At the TASK level, an O vacancy near the interface of SiO2 on Si0.75Ge0.25(001) strained to Si (0.4 Å into the amorphous SiO2 from interface 1, at a site bonded to 2 Si) (remark: one site in one model; the same calculation in HSE06 missed its lab check) shows an effective correlation energy U (charge +1) of -3.10 eV.
At the r²SCAN level, Zn_Hf defect near the interface between amorphous HfO$_{2}$ and the amorphous InGa$_{3}$Zn$_{2}$O$_{8}$ beneath it (0.9 Å into the amorphous HfO2 from interface 2, at a site bonded to 6 O) (remark: one site in one model; includes a wider rearrangement of the stack; involves a charge at which the stack's own anions bond to each other; not converged with the cell's size; the same calculation in HSE06 missed its lab check) shows an effective correlation energy U (charge +1) of -0.72 eV and an effective correlation energy U (charge 0) of 1.41 eV.
At the TASK level, N_O defect near the interface between amorphous Al$_{2}$O$_{3}$ and the amorphous InGaZnO$_{4}$ beneath it (2.7 Å into the amorphous InGaZnO4 from interface 2, at a site bonded to 1 Ga + 2 In + 1 Zn) (remark: one site in one model; a nearby site is lower; a lower state of another sort isn't counted; includes a wider rearrangement of the stack; an unsure charge correction; the same calculation in HSE06 missed its lab check) shows an effective correlation energy U (charge +2) of 0.20 eV.
According to HSE, Ga on Si's site near the interface of Si3N4 on the polar faces of Al0.25Ga0.75N (1.9 Å into the amorphous Si3N4 from interface 1, the metal face, (0001), of Al0.25Ga0.75N against Si3N4, at a site bonded to 4 N) (remark: one site in one model; includes a wider rearrangement of the stack; involves a charge at which the stack's own anions bond to each other; the defect moves or rebonds away from this site; this method missed its lab check) has an effective correlation energy U (charge 0) of -1.07 eV.
According to r²SCAN, an N vacancy near the interface of Al$_{0.5}$Ga$_{0.5}$N strained in-plane to the GaN(0001) lattice (3.5 Å into the Al0.5Ga0.5N from interface 1, the Ga face, (0001), of GaN against Al0.5Ga0.5N, at a site bonded to 2 Al + 2 Ga) (remark: one site in one model; the same calculation in HSE06 missed its lab check) has an effective correlation energy U (charge +2) of -0.12 eV, an effective correlation energy U (charge +1) of 2.64 eV and an effective correlation energy U (charge 0) of 0.38 eV.
According to HSE, Si_C near the 4H-SiC(11$\bar{2}$0)/SiO$_{2}$ interface (0.5 Å into the 4H-SiC from interface 1, at a site bonded to 4 Si) (remark: one site in one model; includes a wider rearrangement of the stack; involves a charge that breaks a bond of the interface's own; this method missed its lab check) has an effective correlation energy U (charge +1) of -0.06 eV, an effective correlation energy U (charge 0) of 2.21 eV and an effective correlation energy U (charge -1) of -0.19 eV.
According to HSE, O_i point defect near the interface of a-SiO$_{2}$ on a-InGaZnO$_{4}$ (1.2 Å into the amorphous InGaZnO4 from interface 1, bonded to 1 In + 1 O at charge +2, bonded to 2 Ga + 1 In at charge -2) (remark: one site in one model; includes a wider rearrangement of the stack; the defect moves or rebonds away from this site; not converged with the cell's size; this method missed its lab check) has an effective correlation energy U (charge +1) of 0.15 eV.
At the HISS level, W on Hf's site near the interface of amorphous HfO2 on amorphous SiO2 (0.3 Å into the amorphous HfO2 from interface 2, at a site bonded to 7 O) (remark: one site in one model; includes a wider rearrangement of the stack; not converged with the cell's size; the same calculation in HSE06 missed its lab check) shows an effective correlation energy U (charge -1) of 0.30 eV, an effective correlation energy U (charge -2) of 0.05 eV and an effective correlation energy U (charge -3) of 1.27 eV.
According to HSE, a Si vacancy near the interface in a ZrO$_{2}$/SiO$_{2}$/Si(001) stack (7.2 Å into the Si from interface 1, the upper (001) face of Si against SiO2, at a site bonded to 4 Si) (remark: one site in one model; a nearby site is lower; a lower state of another sort isn't counted; this method missed its lab check) has an effective correlation energy U (charge +1) of 0.36 eV.
According to r²SCAN, N on O's site near the interface of amorphous HfO2 on amorphous In3GaZn2O8 (6.4 Å into the amorphous In3GaZn2O8 from interface 1, at a site bonded to 1 Ga + 2 In + 1 Zn) (remark: one site in one model; includes a wider rearrangement of the stack; not converged with the cell's size; its depth differs with its charge; the same calculation in HSE06 missed its lab check) has an effective correlation energy U (charge +4) of 0.21 eV and an effective correlation energy U (charge +3) of -0.14 eV.
At the HISS level, V_O near the interface of orthorhombic HfO$_{2}$ with its (100) face on amorphous Al$_{2}$O$_{3}$ (0.8 Å into the orthorhombic HfO2 from interface 1, at a site bonded to 1 Al + 2 Hf) (remark: one site in one model; the same calculation in HSE06 missed its lab check) shows an effective correlation energy U (charge +1) of 0.15 eV, an effective correlation energy U (charge 0) of 0.94 eV and an effective correlation energy U (charge -1) of 0.07 eV.
According to HSE, arsenic vacancy near the Al$_{2}$O$_{3}$/In$_{0.5}$Ga$_{0.5}$As(110) interface (3.1 Å into the In0.5Ga0.5As from interface 1, the upper (110) face of In0.5Ga0.5As against Al2O3, at a site bonded to 2 Ga + 2 In) (remark: one site in one model; not converged with the cell's size; this method missed its lab check) has an effective correlation energy U (charge +2) of -0.33 eV.
At the HISS level, N_O defect near the interface between amorphous HfO$_{2}$ and the amorphous InGaZn$_{4}$O$_{7}$ beneath it (1.9 Å into the amorphous InGaZn4O7 from interface 2, at a site bonded to 1 Ga + 1 In + 2 Zn) (remark: one site in one model; includes a wider rearrangement of the stack; not converged with the cell's size; the same calculation in HSE06 missed its lab check) shows an effective correlation energy U (charge +2) of -1.67 eV, an effective correlation energy U (charge +1) of -0.56 eV and an effective correlation energy U (charge 0) of 0.67 eV.
At the TASK level, interstitial H near the interface of GeO2 on Ge(110) (5.6 Å into the amorphous GeO2 from interface 2, bonded to 1 O at charge +1, bonded to 1 O at charge -1) (remark: one site in one model; its rebonding leaves an atom further out short of a bond; the H stays a proton, with its electrons on the stack's own atoms; the same calculation in HSE06 missed its lab check) shows an effective correlation energy U (charge 0) of -0.30 eV.
At the HSE level, the Si vacancy near the interface of an Al$_{2}$O$_{3}$ layer on 4H-SiC(0001) (5.9 Å into the 4H-SiC from interface 1, the Si face, (0001), of 4H-SiC against Al2O3, at a site bonded to 4 C) (remark: one site in one model; this method missed its lab check) shows an effective correlation energy U (charge -2) of 0.29 eV and an effective correlation energy U (charge -3) of 0.47 eV.
At the HISS level, interstitial H in the Al$_{2}$O$_{3}$/Si(001) interface region (0.2 Å into the amorphous Al2O3 from interface 1, the upper (001) face of Si against Al2O3, bonded to 1 O at charge +1, bonded to 1 Si at charge -1) (remark: one site in one model; includes a wider rearrangement of the stack; its rebonding leaves an atom further out short of a bond; not converged with the cell's size; its depth differs with its charge; the same calculation in HSE06 missed its lab check) shows an effective correlation energy U (charge 0) of -0.39 eV.
At the HSE level, interstitial O in the Al$_{2}$O$_{3}$/Ge(001) interface region (0.5 Å into the Ge from interface 2, the lower (001) face of Ge against Al2O3, bonded to 3 Ge at charge 0, bonded to 1 Al + 2 Ge at charge -2) (remark: one site in one model; includes a wider rearrangement of the stack; the defect moves or rebonds away from this site; not converged with the cell's size; its depth differs with its charge; this method missed its lab check) shows an effective correlation energy U (charge -1) of -0.04 eV.
According to r²SCAN, a single germanium vacancy near the boundary between SiO$_{2}$ and (001) Si$_{0.5}$Ge$_{0.5}$ pseudomorphically strained to silicon (3.7 Å into the Si0.5Ge0.5 from interface 1, at a site bonded to 1 Ge + 3 Si) (remark: one site in one model; the same calculation in HSE06 missed its lab check) has an effective correlation energy U (charge -1) of 0.20 eV.
According to r²SCAN, oxygen interstitial (O_i) in low-density amorphous InGaZnO$_{4}$, density 5.53 g/cc (at a site where it rests at charge 0 as a peroxide ion, with O bonded to Ga at 1.94 Å, In at 2.19 Å, and O bonded to Ga at 2.02 Å, In at 2.14 Å) (remark: a learned potential made the glass; not checked against measurements, and a related check on crystals missed; a single hole may be bound too weakly; one site in one model) has an effective correlation energy U of -0.32 eV.
At the HSE level, missing O atom near the interface of amorphous La$_{2}$O$_{3}$ with amorphous HfO$_{2}$ (0.4 Å into the amorphous HfO2 from interface 2, at a site bonded to 3 Hf + 1 La) (remark: one site in one model; not converged with the cell's size; a lower structure may be missing; this method missed its lab check) shows an effective correlation energy U (charge +1) of -0.30 eV.
At the HISS level, a near-interface O vacancy in a-Al$_{2}$O$_{3}$/β-Ga$_{2}$O$_{3}$($\bar{2}$01) (5.0 Å into the amorphous Al2O3 from interface 1, at a site bonded to 3 Al) (remark: one site in one model; a lower structure may be missing; the same calculation in HSE06 missed its lab check) shows an effective correlation energy U (charge +1) of -0.91 eV.
At the r²SCAN level, oxygen interstitial (O_i) in a-In-Ga-Zn-O with In:Ga:Zn = 3:1:2 (at a site where it rests at charge 0 as a peroxide ion, with O bonded to Zn at 1.99 Å, In at 2.29 Å, In at 2.36 Å, and O bonded to In at 2.15 Å, In at 2.48 Å) (remark: a learned potential made the glass; not checked against measurements, and a related check on crystals missed; a single hole may be bound too weakly; one site in one model) shows an effective correlation energy U of -0.04 eV.
According to TASK, a Ga vacancy near the interface of SiO2 on the polar faces of Al0.25Ga0.75N (0.8 Å into the Al0.25Ga0.75N from interface 1, the metal face, (0001), of Al0.25Ga0.75N against SiO2, at a site bonded to 3 N + 1 O) (remark: one site in one model; the defect moves or rebonds away from this site; includes a wider rearrangement of the stack; not converged with the cell's size; the same calculation in HSE06 missed its lab check) has an effective correlation energy U (charge +3) of 2.32 eV and an effective correlation energy U (charge +2) of 0.04 eV.
According to HSE, O_i point defect near the interface of a-Al$_{2}$O$_{3}$ on a-SiO$_{2}$ (2.7 Å into the amorphous Al2O3 from interface 1, bonded to 1 Al + 1 Si at charge 0, bonded to 3 Al at charge -2) (remark: one site in one model; includes a wider rearrangement of the stack; the defect moves or rebonds away from this site; not converged with the cell's size; its depth differs with its charge; this method missed its lab check) has an effective correlation energy U (charge -1) of -1.52 eV.
At the HISS level, the Ga_As substitutional defect near the HfO$_{2}$/GaAs(110) interface (3.1 Å into the GaAs from interface 1, the upper (110) face of GaAs against HfO2, at a site bonded to 4 Ga) (remark: one site in one model; the same calculation in HSE06 missed its lab check) shows an effective correlation energy U (charge 0) of 0.80 eV and an effective correlation energy U (charge -1) of -0.29 eV.
According to r²SCAN, Sb on Si's site near the interface of SiO2 on Si3N4 (1.3 Å into the amorphous SiO2 from interface 2, at a site bonded to 1 N + 3 O) (remark: one site in one model; the same calculation in HSE06 missed its lab check) has an effective correlation energy U (charge 0) of 0.89 eV.
At the r²SCAN level, interstitial O near SiO$_{2}$-covered polar faces of GaN (0.2 Å into the GaN from interface 1, the Ga face, (0001), of GaN against SiO2, bonded to 2 Ga + 1 N at charge +2, bonded to 3 Ga at charge -2) (remark: one site in one model; the same calculation in HSE06 missed its lab check) shows an effective correlation energy U (charge 0) of 1.79 eV and an effective correlation energy U (charge -1) of -0.07 eV.